When Be₁₃Pa (space group No. 226) is calculated with r2SCAN, the DOS at the Fermi level is 0.30 per eV per atom.
We ran r2SCAN on ZrSc₄P₅ (space group No. 71) and found that its DOS at the Fermi level is 0.19 per eV per atom.